Simulation summary

| crystal | space group | system | method | remark | result |
|---|---|---|---|---|---|
| InGa2Al2Sb5 | R3m | (11-20) surface, 4.4 Å film | PBEsol | - | theoretical smallest direct gap 1.329 eV |
| alpha-Al2O3 | R-3c | W substituting for Al, 1 in 16 | PBEsol | - | net spin moment of the cell 3 μB; largest spin moment on one atom 2.038 μB |
| rock-salt lead(II) sulfide | - | (1 1 0) slab, slab thickness = 6.3 Å | PBEsol | - | surface energy 0.66 J/m² |
| Mo2S3Se | P-1 | In substituting for Mo (next to 4 S and 2 Se), 1 in 8 | PBEsol | doubtful: the moment doesn't fit the electron count, so bands are partly filled on this k-mesh | net spin moment of the cell 0.559 μB; largest spin moment on one atom 0.152 μB |
| Sn<sub>2</sub>SiGeO<sub>8</sub> | P1 | - | LAK | doubtful: it includes the strain energy of another functional's geometry | energy of formation -1.97 eV per atom |
| AgAlS<sub>2</sub> (silver aluminium sulfide) | P3m1 | (11-20) slab, slab thickness = 5.2 Å | r2SCAN | - | electron affinity 4.34 eV |
| MgCdSSe | P3m1 | - | HSE03 | - | theoretical widest gap near the Fermi level 2.232 eV; theoretical gap between filled and empty levels 2.232 eV |
| Sc3CoC4 | Immm | (100) surface, 8.5 Å film | LDA | - | work function 4.00 eV |
| HfZrTi2S8 | P3m1 | neutral Zr-on-Ti antisite (site 2 of 2), 36-atom cell | PBE+D3(BJ) | - | mean outward shift of the defect site's first shell of neighbours 0.094 Å; largest shift of a host atom 0.096 Å |
| GeSi<sub>3</sub>O<sub>8</sub> | C2 | - | HSE06@PBE | - | theoretical band gap 6.74 eV |
| RuIrGe<sub>2</sub> | Pmn2<sub>1</sub> | (0 1 0) slab, slab thickness = 11.8 Å | PBEsol | - | density of states within about 0.2 eV of the Fermi level 0.567 states/eV per atom |
| SnGeTe<sub>2</sub>Se<sub>2</sub> | - | sheet | PBE | doubtful: it includes the strain energy of another functional's geometry | energy of mixing from SnGeSe4 and SnGeTe4 as such sheets 30.70 meV/atom |
| TiAlO3 | R3c, No. 161 | - | PBE+U | - | density of states within about 0.4 eV of the Fermi level 0.468 states/eV per atom; spin polarisation near the Fermi level 100 %; largest spin moment on one atom 0.943 μB |
| Ga4Se3S | P3m1 | - | HSE06 | - | theoretical widest gap near the Fermi level 1.839 eV; theoretical gap between filled and empty levels 1.839 eV |
| Cd<sub>2</sub>HgSeTe<sub>2</sub> | P3m1 | (11-20) slab, slab thickness = 9.0 Å | LDA | doubtful: it includes the strain energy of another functional's geometry | surface energy 0.37 J/m² |
| hexagonal Laves phase Be<sub>2</sub>V | - | (10-10) slab, slab thickness = 7.5 Å | PBEsol | - | surface energy 3.01 J/m² |